Computed values

According to binary-encounter-Bethe (BEB) theory on G0W0 levels//ωB97X-D3(BJ), gaseous SiMe2(OtBu) (name: (tert-butoxo)dimethylsilicon) (remark: not checked against measurements) has a total electron-impact ionization cross section at 8 eV of 0.103 Å², a total electron-impact ionization cross section at 10 eV of 0.430 Å², a total electron-impact ionization cross section at 12 eV of 1.04 Å², a total electron-impact ionization cross section at 15 eV of 3.12 Å², a total electron-impact ionization cross section at 20 eV of 8.50 Å² and a total electron-impact ionization cross section at 30 eV of 16.1 Å².
According to binary-encounter-Bethe (BEB) theory on G0W0 levels//ωB97X-D3(BJ), gaseous SnMeEt (name: ethyl(methyl)tin) (remark: not checked against measurements) has a total electron-impact ionization cross section at 8 eV of 0.0132 Å², a total electron-impact ionization cross section at 10 eV of 0.748 Å², a total electron-impact ionization cross section at 12 eV of 1.68 Å², a total electron-impact ionization cross section at 15 eV of 3.44 Å², a total electron-impact ionization cross section at 20 eV of 6.95 Å² and a total electron-impact ionization cross section at 30 eV of 11.4 Å².
At the binary-encounter-Bethe (BEB) theory on Hartree-Fock orbitals with an ωB97M-V threshold level, gaseous WMe (name: methyltungsten) (remark: not checked against measurements) shows a total electron-impact ionization cross section at 8 eV of 0.131 Å², a total electron-impact ionization cross section at 10 eV of 0.982 Å² and a total electron-impact ionization cross section at 12 eV of 2.11 Å².
According to binary-encounter-Bethe (BEB) theory on G0W0 levels//ωB97X-D3(BJ), gaseous Ir(Me-amd)(cod) (name: (1,5-cyclooctadiene)(N,N'-dimethylacetamidinato)iridium) (remark: not checked against measurements) has a total electron-impact ionization cross section at 8 eV of 0.583 Å², a total electron-impact ionization cross section at 10 eV of 2.62 Å², a total electron-impact ionization cross section at 12 eV of 5.32 Å², a total electron-impact ionization cross section at 15 eV of 10.8 Å², a total electron-impact ionization cross section at 20 eV of 21.2 Å² and a total electron-impact ionization cross section at 30 eV of 35.4 Å².
At the binary-encounter-Bethe (BEB) theory on Hartree-Fock orbitals with an ωB97M-V threshold level, gaseous W(CO)4(thf) (name: tetracarbonyl(tetrahydrofuran)tungsten) (remark: not checked against measurements) shows a total electron-impact ionization cross section at 8 eV of 0.303 Å², a total electron-impact ionization cross section at 10 eV of 1.65 Å², a total electron-impact ionization cross section at 12 eV of 2.85 Å², a total electron-impact ionization cross section at 15 eV of 4.41 Å², a total electron-impact ionization cross section at 20 eV of 8.72 Å² and a total electron-impact ionization cross section at 30 eV of 16.9 Å².
According to binary-encounter-Bethe (BEB) theory on G0W0 levels//ωB97X-D3(BJ), gaseous Ru(CO)3(PH3) (name: tricarbonyl(phosphine)ruthenium) (remark: not checked against measurements) has a total electron-impact ionization cross section at 8 eV of 0.0889 Å², a total electron-impact ionization cross section at 10 eV of 0.997 Å², a total electron-impact ionization cross section at 12 eV of 2.10 Å², a total electron-impact ionization cross section at 15 eV of 3.84 Å², a total electron-impact ionization cross section at 20 eV of 8.05 Å² and a total electron-impact ionization cross section at 30 eV of 14.3 Å².
At the binary-encounter-Bethe (BEB) theory on G0W0 levels//ωB97X-D3(BJ) level, gaseous IrCp(CO)(thf) (name: carbonyl(cyclopentadienyl)(tetrahydrofuran)iridium) (remark: not checked against measurements) shows a total electron-impact ionization cross section at 8 eV of 0.914 Å², a total electron-impact ionization cross section at 10 eV of 2.61 Å², a total electron-impact ionization cross section at 12 eV of 4.62 Å², a total electron-impact ionization cross section at 15 eV of 8.46 Å², a total electron-impact ionization cross section at 20 eV of 15.9 Å² and a total electron-impact ionization cross section at 30 eV of 26.8 Å².
According to binary-encounter-Bethe (BEB) theory on G0W0 levels//ωB97X-D3(BJ), gaseous MoCp (name: (cyclopentadienyl)molybdenum) (remark: not checked against measurements) has a total electron-impact ionization cross section at 8 eV of 0.666 Å², a total electron-impact ionization cross section at 10 eV of 2.16 Å², a total electron-impact ionization cross section at 12 eV of 3.84 Å², a total electron-impact ionization cross section at 15 eV of 6.49 Å², a total electron-impact ionization cross section at 20 eV of 10.6 Å² and a total electron-impact ionization cross section at 30 eV of 15.9 Å².
At the binary-encounter-Bethe (BEB) theory on G0W0 levels//ωB97X-D3(BJ) level, gaseous FeMe (name: methyliron) (remark: not checked against measurements) shows a total electron-impact ionization cross section at 8 eV of 0.158 Å², a total electron-impact ionization cross section at 10 eV of 0.540 Å², a total electron-impact ionization cross section at 12 eV of 1.12 Å², a total electron-impact ionization cross section at 15 eV of 2.14 Å², a total electron-impact ionization cross section at 20 eV of 3.80 Å² and a total electron-impact ionization cross section at 30 eV of 5.97 Å².
According to binary-encounter-Bethe (BEB) theory on G0W0 levels//ωB97X-D3(BJ), gaseous Ru(EtCp)Et (name: ethyl(ethylcyclopentadienyl)ruthenium) (remark: not checked against measurements) has a total electron-impact ionization cross section at 8 eV of 0.584 Å², a total electron-impact ionization cross section at 10 eV of 2.17 Å², a total electron-impact ionization cross section at 12 eV of 4.06 Å², a total electron-impact ionization cross section at 15 eV of 7.86 Å², a total electron-impact ionization cross section at 20 eV of 14.8 Å² and a total electron-impact ionization cross section at 30 eV of 24.5 Å².
According to binary-encounter-Bethe (BEB) theory on G0W0 levels//ωB97X-D3(BJ), gaseous ZrF2(NH2) (name: amidodifluorozirconium) (remark: not checked against measurements) has a total electron-impact ionization cross section at 8 eV of 0.138 Å², a total electron-impact ionization cross section at 10 eV of 0.461 Å², a total electron-impact ionization cross section at 12 eV of 0.897 Å², a total electron-impact ionization cross section at 15 eV of 1.64 Å², a total electron-impact ionization cross section at 20 eV of 3.59 Å² and a total electron-impact ionization cross section at 30 eV of 6.30 Å².